Calculated properties

At the HLE16 level, SrSnO3 (Pm-3m) (at 10 GPa) shows a computed band gap of 2.22 eV. When SrSnO3 (Pnma) at ambient pressure is measured, the band gap is 4.0 eV (approximate value).